At the r2SCAN+rVV10 level, an Al atom (bonded to 2 C and Cl, and to O of the surface) of intact adsorbed [AlMe2Cl]2 on (101) surface of α-cristobalite SiO2 with a single-silanol density of 4.9 nm⁻² (coverage 0.61 per nm²) (remark: partly dissociated, with a bond stretched by over 18%) shows an aluminum–carbon bond length of 1.94 Å, an aluminum–chlorine bond length of 2.32 Å, an Al(adsorbate)-O(surface) bond distance of 1.92 Å and a height h above the top non-H atom of the adsorbate-free slab of 1.7 Å.